Computed values

HfSSe (Cm), sheet, 1 layer by DFT (PBE) → hole eff. mass (directional harmonic avg.) 0.215 m_e
monoclinic Ge1 N4 Si2 (Pm, No. 6) by GFN1-xTB (tight binding) → hole eff. mass (directional harmonic avg.) 1.958 m_e
hexagonal lithium antimonide (P6_3/mmc, No. 194) by WC → hole eff. mass (directional harmonic avg.) 0.435 m_e
InAlS3 (R-3) by DFT-LDA → hole eff. mass (directional harmonic avg.) 0.700 m_e
MoSeTe, sheet by DFT (PBEsol) → hole eff. mass (directional harmonic avg.) 0.848 m_e
monoclinic Ag1 S3 Sb1 (C2/m, No. 12) by DFT (PBEsol) → hole eff. mass (directional harmonic avg.) 0.364 m_e
monoclinic Hg3 Mg2 Te6 Zn1 (Cm, No. 8) by DFT-LDA → hole eff. mass (directional harmonic avg.) 0.110 m_e
InSe (R3m), sheet, 3 layers by PBEsol+D3 → hole eff. mass (directional harmonic avg.) 1.464 m_e
cubic Al4 As3 P1 (P-43m, No. 215) by DFT (PBE) → hole eff. mass (directional harmonic avg.) 0.264 m_e
cubic Ba1 Ca1 O6 Sn2 (Fm-3m, No. 225) by DFT (PBEsol) (remark: doubtful) → hole eff. mass (directional harmonic avg.) 0.984 m_e
α-mercurous molybdate, two-dimensional (2D) nanosheet, 2 layers by rev-vdW-DF2 → hole eff. mass (directional harmonic avg.) 0.911 m_e
Na6AsPSe8 (P-4) by revTPSS → hole eff. mass (directional harmonic avg.) 0.763 m_e
Ga8 S4 Se1 Te3, two-dimensional (2D) nanosheet by GLLB-SC → hole eff. mass (directional harmonic avg.) 0.207 m_e
LuInGaAlO6 (Cm) by DFT (r2SCAN) → hole eff. mass (directional harmonic avg.) 2.463 m_e
monoclinic Br8 Hf1 Zr1 (P2, No. 3) by SCAN (remark: doubtful) → hole eff. mass (directional harmonic avg.) 1.377 m_e
tetragonal In1 N5 Sc4 (I4/m, No. 87) by DFT (PBE) → hole eff. mass (directional harmonic avg.) 0.449 m_e
CdZn4S5 (I-4m2) by DFT-LDA → hole eff. mass (directional harmonic avg.) 0.342 m_e
monoclinic S1 Se3 Sn2 (Pc, No. 7), two-dimensional (2D) nanosheet, 1 layer by rev-vdW-DF2 → hole eff. mass (directional harmonic avg.) 0.431 m_e
monoclinic Ge1 N4 Sn2 (P2_1/m, No. 11) by DFT (PBEsol) (remark: doubtful) → hole eff. mass (directional harmonic avg.) 4.368 m_e
triclinic Al3 Ga2 In1 Sb6 (P1, No. 1) by DFT (r2SCAN) → hole eff. mass (directional harmonic avg.) 0.156 m_e, alloy formation enthalpy from the Cc parent compounds In2GaSb3 and Al2GaSb3 2.714 meV per atom
3R-MoS2 (R3m), sheet, 2 layers by rev-vdW-DF2 → hole eff. mass (directional harmonic avg.) 1.126 m_e
monoclinic Mo2 S7 Se1 W2 (Pm, No. 6) by DFT-LDA → hole eff. mass (directional harmonic avg.) 0.702 m_e
MgCd2Te3 (Cm) by LAK → hole eff. mass (directional harmonic avg.) 0.314 m_e
monoclinic K8 O12 Si1 Sn3 (Pm, No. 6) by DFT (r2SCAN) (remark: doubtful) → hole eff. mass (directional harmonic avg.) 3.172 m_e
Ga8 Se5 Te3, two-dimensional (2D) nanosheet by DFT (PBEsol) → hole eff. mass (directional harmonic avg.) 0.219 m_e
trigonal Cd1 Mg3 S3 Se3 Zn2 (P31m, No. 157) by DFT (PBE) → hole eff. mass (directional harmonic avg.) 0.357 m_e
monoclinic Ga1 In1 Se2 (Cm, No. 8) by DFT (r2SCAN) → hole eff. mass (directional harmonic avg.) 0.213 m_e
orthorhombic Al1 As1 Ga2 Sb2 (Imm2, No. 44) by WC (remark: doubtful: the gap is so narrow that the bands may be inverted) → hole eff. mass (directional harmonic avg.) 0.060 m_e
CdI2-type magnesium iodide, two-dimensional (2D) nanosheet, 2 layers by PBE+D3(BJ) → hole eff. mass (directional harmonic avg.) 0.668 m_e
hexagonal C6 Ge1 Si3 Sn2 (P-62m, No. 189) by r2SCAN+rVV10 → hole eff. mass (directional harmonic avg.) 0.575 m_e, largest normal-mode wavenumber at the simulation cell's Brillouin-zone center 1054 cm-1
cubic Cs3 H4 Rb1 (Pm-3m, No. 221) by PBE+D3 → hole eff. mass (directional harmonic avg.) 0.664 m_e, VRH shear modulus G 6.92 GPa, VRH-averaged elastic modulus E 16.60 GPa, largest normal-mode wavenumber at the simulation cell's Brillouin-zone center 509.7 cm-1, alloy formation enthalpy from the Fm-3m parent compounds RbH and CsH 8.158 meV per atom
MoSSe (Cm) by rev-vdW-DF2 → hole eff. mass (directional harmonic avg.) 0.884 m_e